orthorhombic Cs2CuVS4 in Fddd was studied in r2SCAN+rVV10, where its energy separation between the two highest valence bands equals 0.00 eV.